DFT results

Task: estimate the PBEsol on r2SCAN+rVV10 geometries result for a zero-bias MIM junction of FE ZrO2(111) (Pca2_1) with Ru(0001) on both sides (6 cation planes thick, hcp Ru strained to fit the film, abrupt single-domain model, polarization counted from cubic fluorite, with 1 O removed for each outermost cation at its top interface) (remark: not checked against measurements).
Answer: ΔΦBn (mean of top and bottom interfaces, up minus down polarization) -0.22 eV and areal energy difference ΔE/A (polarised up minus polarised down) 0.26 J m-2

Task: estimate the PBEsol on HSE06 geometries result for N on Ge's site next to a vacancy of Ge in diamond-cubic Ge [Fd-3m] (at the measured lattice, charge 0, spin 1/2, about Cs symmetry, nucleus: Ge with 3 Ge at 2.45 to 2.47 Å, with the most spin) (remark: probably depends on the cell's size; sensitive to the k-mesh; rough, as it's sensitive to the k-mesh; the isotropic part lacks core polarization).
Answer: isotropic ⁷³Ge hyperfine constant -120 MHz and ⁷³Ge anisotropic hf coupling A_aniso (A∥ = A_iso + 2A_aniso) -9.57 MHz

Q: What does ωB97X-D3(BJ) give for the transition state of the gas-phase oxidative addition Ir(Me-amd)(CO)2 + SiH2Cl2 → IrH(Me-amd)(SiHCl2)(CO)2 (singlet path; Me-amd: N,N'-dimethylacetamidinate)?
A: The breaking Si–H bond length is 1.54 Å, the Mayer bond index of the breaking Si···H bond is 0.78, the distance between the Ir and Si atoms of the bond being made is 2.55 Å, the BO_Mayer(Ir–Si) of the forming bond is 0.45, the distance between the Ir and H atoms of the bond being made is 2.00 Å and the BO_Mayer(Ir–H) of the forming bond is 0.15.

Q: What does r²SCAN give for Si at the In position next to the O self-interstitial in bixbyite indium sesquioxide [Ia-3] (charge +2, C1 symmetry, local vibrational mode: the 5th highest of 5, in a phonon gap) (remark: may lie within the host's longitudinal optical band)?
A: The fractional contribution to the kinetic energy of the mode from one oxygen atom located 1.93 Å from the defect silicon is 0.03 and the normalised kinetic energy distribution (KED) weight in the mode for a neighbouring O atom 1.37 Å away from the defect's O is 0.03.

Q: What does optB88-vdW//rev-vdW-DF2 give for the Mo(110) surface step from MoO(acac)* to Mo(acac)* + O* (acac: acetylacetonate) (remark: the same calculation in rev-vdW-DF2 missed its lab check)?
A: The forward activation barrier from the adsorbed reactant is 0.93 eV.

Task: estimate the LC-ωPBE-D3(BJ)/SMD//B3LYP-D4 result for the aqueous reaction H2O + H16Ge10O2 (SMILES [OH][Ge]1([OH])[GeH]2[GeH2][GeH]3[GeH2][GeH]([GeH2]2)[GeH2][GeH]1[GeH2]3) → H18Ge10O3 (SMILES [OH][Ge]([OH])([OH])[GeH]1[GeH2][GeH]2[GeH2][GeH2][GeH2][GeH]([GeH2]2)[GeH2]1) (undissociated molecules at 1 mol/L in pure water, no explicit solvent) (remark: checked against only a few measurements).
Answer: ΔG at 25 °C 24.4 kJ/mol

Q: What does PBEsol ΔSCF on r2SCAN+rVV10 geometries give for a C atom (in C4H13N2OZr; bonded to 3 H and N; C-N 1.47 Å; one of 3 alike) of the adsorbed product of the step O-Zr(NMe2)3* + H2O → O-Zr(NMe2)2(OH)* + HNMe2 (earlier: Zr(NMe2)4 binds at O-H and loses NMe2 as HNMe2) on α-cristobalite SiO2(101) with 4.9 single silanols per nm² (coverage 0.61 per nm²) (remark: not checked against measurements; the product may have lower forms)?
A: The C 1s core-level shift (CLS) vs. gas-phase Zr(NMe2)4 C bonded to 3 H and N, mean of 8 alike atoms is 0.14 eV.

Task: estimate the RPBE on r2SCAN+rVV10 geometries result for a shorted capacitor of polar (Pca21) ZrO2 (001) between W(110) electrodes (8 cation planes thick, bcc W strained to fit the film, abrupt single-domain model, polarization counted from cubic fluorite, with 1/2 O added for each outermost cation at its top interface, at the bottom electrode) (remark: the same calculation in r2SCAN+rVV10 missed its lab check; includes any change in the interface's bonding).
Answer: change in electron Schottky barrier height on polarization reversal (P away from minus toward the electrode) -0.36 eV

Task: estimate the PBEsol ΔSCF on r2SCAN+rVV10 geometries result for a surface Al atom (bonded to 3 O, and to Cl of the adsorbate; 0.5 Å below the adsorbate-free surface's top heavy atom) beside intact adsorbed AlCl3 on clean amorphous Al2O3 (at a coverage of 0.90/nm²) (remark: its lab check passed, but had no case like this; one small patch, and a learned potential made the glass; partly dissociated, with a bond stretched by over 18%; its calibration, in a metal, may not carry over; a bond of the surface opens).
Answer: Al 2p3/2 binding energy (referenced to the vacuum level of the adsorbate-free surface, calibrated to one measured line) 80.52 eV

Q: What does r²SCAN give for the 15 O atoms (those within 4 Å of the defect) at an O vacancy with one H 2.3 Å away (charge -1; as H on metal; the missing O was bonded to 2 In and 1 Zn; the metals nearest to the vacant site are In at 1.6 Å, In at 1.8 Å, Zn at 2.3 Å, Zn at 2.8 Å and Zn at 3.3 Å) in amorphous 2:1:2 indium-gallium-zinc oxide (remark: not checked against measurements; a learned potential made the glass; metals trap two of the electrons, and in HSE06 such forms are almost never as stable as charge +1; without the cell's charged background, about 0.2 eV higher per unit of positive charge)?
A: The initial-state ⟨EB(defect) − EB(no defect)⟩ for the O 1s level of the same atoms is -0.08 eV.

Task: estimate the r²SCAN result for a Ga atom (bonded to 4 O; to 5 O without the defect; 3.69 Å from the defect) at interstitial H (charge -1; as H on metal; nearest metals In at 1.9 Å, In at 2.0 Å, Ga at 3.0 Å, Ga at 3.2 Å and In at 3.4 Å) in amorphous 2:3:1 indium-gallium-zinc oxide (remark: such values missed their lab check; a learned potential made the glass; the structure isn't a minimum in HSE06; usually not the lowest form at this charge).
Answer: ⁷¹Ga quadrupolar coupling constant C_Q -17.7 MHz and η (EFG) 0.60

Q: What does r²SCAN give for a Ga atom (bonded to 4 O; 3.09 Å from the defect) at an O vacancy holding one H (charge -1; as H on metal; the missing O was bonded to 3 Ga; nearest metals Ga at 1.9 Å, Ga at 2.1 Å, Ga at 2.4 Å, Ga at 2.7 Å and Ga at 3.4 Å) in amorphous In-Ga oxide (In:Ga = 1:2) (remark: such values missed their lab check; a learned potential made the glass; it may ionize in a larger cell; metals trap two of the electrons, and in HSE06 such forms are almost never as stable as charge +1)?
A: The ⁷¹Ga quadrupolar coupling constant C_Q is 21.3 MHz and the η (EFG) is 0.61.

Task: estimate the r2SCAN+rVV10//rev-vdW-DF2 result for the reaction SiH4* + I* -> SiH3* + HI* on silicon-terminated Mo3Si(110) precovered with 5.9 I/nm² (slab area 1.35 × 10⁻¹⁴ cm² per cell) (remark: not checked against measurements; an adsorbed state may be short-lived).
Answer: energy of reaction with all species adsorbed separately 0.31 eV

Task: estimate the r²SCAN result for Cl on Te's site next to P on Te's site in zinc-blende CdTe [F-43m] (charge 0, Cs symmetry, atom: the defect's Cl, with 3 Cd as neighbours).
Answer: Einstein wavenumber ν̃_E in the stiffest direction with the remaining atoms held fixed 127 cm-1, Einstein-oscillator wavenumber ν̃_E for one atom vibrating along its second-stiffest axis in an otherwise rigid lattice 122 cm-1 and Einstein wavenumber along the softest principal axis (all other atoms fixed) 89 cm-1

Q: What does rev-vdW-DF2 give for CH2CCH2 adsorbed on Ir(111) precovered with 6.2 CH3C per nm² (1.61 nm² cell) (remark: this method missed its lab check on clean surfaces)?
A: The adsorption energy ΔE_ads (exothermic negative) is -1.76 eV.

Q: What does PBEsol ΔSCF on r2SCAN+rVV10 geometries give for a surface Cu atom (bonded to O, and to O of the adsorbate; 0.6 Å below the adsorbate-free surface's top heavy atom) beside reacted MeSO3H (split into CH3O3S (on Cu) and H (on O)) on bare Cu2O(111) (coverage 0.81 per nm²) (remark: its lab check passed, but had no case like this; another termination may be more stable; the surface is metastable, as it has a lower form; includes a rearrangement of the slab; other products may be lower; less sure for a transition metal in a compound)?
A: The XPS chemical shift of Cu 2p3/2 from the substrate component is 0.20 eV.

Q: What does r2SCAN+rVV10 give for the reaction N(surface) + 3 HBr(g) → 3 Br(surface) + NH3(g) on initially bare GaN(10-10), after replacing 3.0 N per nm² by 3 Br each (0.99 nm² cell) (remark: not checked against measurements; a rebuilt layer, which a real surface needn't reach)?
A: The mean reaction energy between zero coverage and this coverage is -4.00 eV and the mean differential reaction energy over the coverage step from 2.0 per nm² to this coverage is -2.89 eV.

Q: What does HSE give for an N vacancy with added F near the interface of Si3N4 on the polar faces of GaN (1.4 Å into the amorphous Si3N4 from interface 2, the N face, (000-1), of GaN against Si3N4) (remark: one site in one model; not checked against measurements)?
A: The fluorine binding energy relative to the interstitial 4.7 Å inside amorphous Si3N4, with the Fermi level at the GaN valence band maximum (positive if bound) is 5.18 eV, the binding energy of F referenced to interstitial F (4.7 Å into the amorphous Si3N4), Fermi energy at mid-gap of GaN, positive = bound is 1.97 eV and the F passivation (binding) energy vs. interstitial F at 4.7 Å depth in amorphous Si3N4, EC − EF = 0 in GaN, positive if bound is 0.61 eV.

Q: What does HISS give for a Ge dangling bond (backed by two O and one Ge) with added OH near the interface of GeO2 on Ge(001) (model 2) (at a depth of 1.2 Å in amorphous GeO2 from interface 1) (remark: one site in one model; the site was built around H, so may be tight; a lower structure may be missing; not checked against measurements)?
A: The energy of the passivation reaction with O2 and H2 molecules as atom reservoirs, Fermi level at the mid-gap of Ge, exothermic < 0 is -3.83 eV and the reaction energy ΔE of defect + H2O → passivated defect + 1/2 H2 (Fermi level at Ge midgap, negative when exothermic) is -1.07 eV.

Q: What does r²SCAN give for an O atom (bonded to 1 In, 1 Ga and 1 Zn; 3.25 Å from the defect) at an O vacancy (charge 0; the missing O was bonded to 3 In and 1 Zn; nearest metals In at 1.9 Å, Zn at 1.9 Å, In at 2.1 Å, In at 3.2 Å and Zn at 3.5 Å) in amorphous 3:2:1 indium-gallium-zinc oxide (remark: such values missed their lab check; a learned potential made the glass; it may ionize in a larger cell)?
A: The NQCC C_Q for ¹⁷O is 3.42 MHz and the η (EFG) is 0.74.

Task: estimate the r²SCAN result for layered hexagonal AlN alloyed with Zn and Zr (8.33% and 8.33% of the cation sublattice, respectively), flat layers imposed (-2% biaxial strain relative to the wurtzite phase's (0001) plane, one Al40Zn4Zr4N48 SQS cell) (remark: the same calculation in HSE06 missed its lab check).
Answer: theoretical energy gap (counting any defect levels) 2.30 eV

Q: What does transition-state theory on r2SCAN+rVV10 give for the reaction Si-N-H* + WF6 → Si-N-WF5* + HF (next cycle's ligand exchange; following N-H* + SiCl4 → N-SiCl3* + HCl and then N-SiCl3* + NH3 → N-SiCl2(NH2)* + HCl and then N-SiCl2(NH2)* + NH3 → N-SiCl(NH2)2* + HCl and then N-SiCl(NH2)2* + NH3 → N-Si(NH2)3* + HCl; the grafted Si is bonded to one NH of the surface) on β-Si3N4(0001) surface with 6.0 NH2/nm² and 6.0 NH/nm² (simulation box cross-sectional area: 1.50 nm2) (remark: this method missed its lab check on barriers)?
A: The log10 of the rate constant (s⁻¹) for reaction from the adsorbed state at 400 °C is 5.4.

Q: What does r2SCAN+rVV10//rev-vdW-DF2 give for an adlayer of NH3 on Al-terminated D023-ZrAl3(110) (slab area 1.47 × 10⁻¹⁴ cm² per cell) (remark: not checked against measurements)?
A: The average adsorption energy per adsorbate at a coverage of 0.7 nm⁻² (negative if bound) is -1.02 eV, the average adsorption energy per adsorbate at a coverage of 2.7 nm⁻² (negative if bound) is -0.86 eV, the average adsorption energy per adsorbate at a coverage of 4.1 nm⁻² (negative if bound) is -0.75 eV, the average adsorption energy per adsorbate at a coverage of 5.4 nm⁻² (negative if bound) is -0.61 eV and the average adsorption energy per adsorbate at a coverage of 6.1 nm⁻² (negative if bound) is -0.56 eV.

Q: What does r2SCAN+rVV10 give for rhenium-doped 2H-WSe2 (P63/mmc) at a doping level of 3.2×10²⁰ atoms/cm³ (2% W-site substitution) (bulk layered crystal, periodic array of neutral dopants, at the undoped r2SCAN+rVV10 lattice, site symmetry mm2) (remark: not checked against measurements; another form is close in energy, and other methods may prefer it)?
A: The average relative change in lattice parameter for an unconstrained cell is -0.001 %, the relative c-axis expansion expected on cell optimization is -0.019 %, the in-plane lattice strain (⊥ c) on relaxing the cell is 0.008 %, the linear lattice dilation per unit dopant density is -0.04 Å³ and the theoretical lattice-strain component of ΔEg upon doping is -0.001 eV.

Q: What does rev-vdW-DF2 give for SiH2SiH(ads) → SiH2(ads) + SiH(ads) on mixed-terminated (Co/Si) CoSi2(110) (remark: not checked against measurements)?
A: The energy of reaction with all species adsorbed separately is 0.08 eV.

Task: estimate the harmonic transition-state theory on rev-vdW-DF2 result for the reaction Ru(CH2CHCHCH2)(PhEt)* → Ru(PhEt)* + CH2CHCHCH2* on Ru(0001) precovered with 1.3 PhEt per nm² (1.59 nm² cell, PhEt: ethylbenzene) (remark: this method missed its lab check on clean surfaces' barriers; an adsorbate's ring lies on the surface, and has nearly left its metal; the barrier may be far too high, as the path may not begin at the reactant's lowest pose; DFT didn't follow the whole path; may be too fast, as any rise to the separated fragments isn't counted).
Answer: log10 of the forward rate constant in s⁻¹ at 200 °C 7.1, log10 of the forward rate constant in s⁻¹ at 300 °C 8.0 and log10 of the forward rate constant in s⁻¹ at 400 °C 8.6

Q: What does r2SCAN ΔSCF on r2SCAN+rVV10 geometries give for an F atom (bonded to B, and to Hf of the surface; one of 2 alike) of intact adsorbed BF3 on amorphous HfO2 with 6.7 F per nm² (coverage 0.84 per nm²) (remark: its lab check passed, but had no case like this; one small patch, and a learned potential made the glass; the surface is metastable, as it has a lower form)?
A: The F 1s binding energy (referenced to the vacuum level of the adsorbate-free surface, calibrated to one measured line) is 691.92 eV.

Q: What does HSE give for a Si vacancy with added H near the interface of HfO2 on Si(001) (3.1 Å into the Si from interface 1, the upper (001) face of Si against HfO2) (remark: one site in one model; not checked against measurements)?
A: The binding energy of H relative to a free H atom (positive if bound), charge state -1 before and after binding is 3.09 eV, the binding energy of H relative to a free H atom (positive if bound), charge state -2 before and after binding is 2.60 eV and the binding energy relative to an isolated H atom with the Fermi level at the Si conduction band minimum (positive = bound) is 2.90 eV.

Task: estimate the r²SCAN result for an O atom (bonded to 2 In, 1 Ga and 1 Zn; to 2 In and 1 Zn without the defect; 2.47 Å from the defect) at an O vacancy with one H 2.8 Å away (charge -1; as H on metal; the missing O was bonded to 3 In; the metals nearest to the vacant site are In at 1.6 Å, In at 1.8 Å, In at 2.3 Å, In at 3.2 Å and Ga at 3.6 Å) in amorphous 3:1:1 indium-gallium-zinc oxide (remark: not checked against measurements; a learned potential made the glass; it may ionize in a larger cell; metals trap two of the electrons, and in HSE06 such forms are almost never as stable as charge +1; without the cell's charged background, about 0.2 eV higher per unit of positive charge; with the core hole its sign may differ).
Answer: initial-state O 1s core-level shift (CLS) from the mean O binding energy in the defect-free film -0.15 eV and initial-state O 1s core-level binding energy shift relative to the same atom in the defect-free structure -0.19 eV

Task: estimate the ωB97M-V/SMD//B3LYP-D4 result for the aqueous cleavage of the Si-O bond of Si(OH)3-OSi(CH3)3 (a cluster model of a silylated oxide or low-k film) by HF with H3O⁺ (3 further explicit waters, etchant at 1 mol/L, its parts already together, associative path) (remark: this method missed its lab check; the change with temperature is unreliable).
Answer: ΔG‡ at 80 °C (maximum rise in G from the reactants or any prior minimum) 77.5 kJ/mol and lg(k/s⁻¹) per bond from Eyring theory at 80 °C and c(preassociated etchant) = 1 mol/L 1.4

Task: estimate the r2SCAN on HSE06 geometries result for Ge at the Al position next to an Al vacancy in aluminium nitride (Q = 0, S = 1, ~C1).
Answer: total net spin on aluminum atoms 0.00 electrons, total net spin on germanium atoms 0.00 electrons and total net spin on nitrogen atoms 2.00 electrons

Task: estimate the GGA-PBEsol result for the band of the O-H stretch of OH bonded to Ga (one mode per cell) at the reacting site before the step O-H* + Si(OEt)4 → O-Si(OEt)3* + EtOH on a-InGaZnO4 with 6.9 surface OH sites per nm² (computational cell 1.2 nm² in area) (remark: not checked against measurements; one small patch, and a learned potential made the glass; rough, from few k-points).
Answer: integrated IR absorption intensity per cell, summed over both in-plane polarisations 14 km/mol